When ordered Hf0.5Ti0.5GeSi (C2) is calculated with PET-OMat-S (machine-learned potential), the average volume per atom is 16 Å^3/atom.
We ran MACE-MPA-0 (machine-learned potential) on ordered LuTa0.5Nb0.5O4 (P2) and found that its Voigt–Reuss–Hill shear modulus is 53.98 GPa, its polycrystalline Young's modulus (Hill) is 139.5 GPa, its ν_VRH is 0.292, its speed of sound (longitudinal, polycrystalline) is 4.622 km/s, its vt (polycrystal) is 2.506 km/s and its elastic-constant Debye temperature TD is 362.6 K.
When the (100) surface of InGaAl2N4 (I-4) (4.6 Å film) is calculated with SevenNet-l3i5 (machine-learned potential), the γ_surf is 1.9 J/m^2.
We ran RPBE on a neutral Al vacancy defect in InAlO3 (P6_3/mmc) (pure-element reservoirs, 30-atom supercell) and found that its defect formation enthalpy ΔHf is 10.6 eV.
When the ordered Cd0.4Zn0.6Se0.8Te0.2 (100) surface (Imm2) (4.2 Å thick film) is calculated with LAK, the conduction band minimum below the vacuum level is 3.4 eV.
When a neutral Hf vacancy defect in ordered Hf0.5Zr0.5O2 (P2_1/m) (24-atom supercell) is calculated with RPBE, the net spin magnetization integrated over the cell is 2 Bohr magnetons and the largest local spin magnetic moment μ_spin is 0.993 Bohr magnetons.
We ran SevenNet-l3i5+D3(BJ) (machine-learned potential) on Rb4CaCd3Cl12 (Im-3m) (remark: doubtful: the cell and its end members may not have kept one structure) and found that its mixing energy relative to RbCaCl3 and RbCdCl3 in the Pm-3m structure is 1.762 meV per atom.
When InAlPSb (P3m1) is calculated with GGA-PBE, the average volume per atom is 28 Å^3/atom.
We ran GGA-PBEsol on InGa3PAs2Sb (Pmm2) and found that its incompressibility is 64 GPa.
When a neutral Mo vacancy (site 1 of 2) in TiMo3S8 (P-6m2) (36-atom cell) is calculated with GFN1-xTB (tight binding), the near-Fermi-level density of states (DOS, window half-width ≈ 0.4 eV) is 0.397 states/eV per atom.
We ran GGA-PBEsol on TaRuNiAl (P4mm) (remark: without LO-TO splitting) and found that its ω_max(Γ) is 328 cm^-1.
When a (11-20) film of GeTe (about 13 Å thick, with Sn for the outermost Ge) is calculated with GGA-PBE, the ionization energy is 4.1 eV.
When MgCdSSe (P3m1) is calculated with GGA-PBEsol, the calculated direct gap Eg,dir is 1.369 eV.
When a P-on-Se substitution in AgCrSSe (R3m) (site fraction 1/7) is calculated with GGA-PBE, the substitution energy is 0.7 eV.
We ran GGA-PBEsol on Sb substituting for Si (site 1 of 5) in SnSi5Ge5C (Pm) (1 in 10) and found that its near-Fermi-level density of states (DOS, window half-width ≈ 0.4 eV) is 0.137 states/eV per atom.
When La2SO6 (C2/c) is calculated with HSE06@PBE, the calculated bandgap energy is 7.6 eV. Measurements on it find a band gap of 5.3 eV (monoclinic).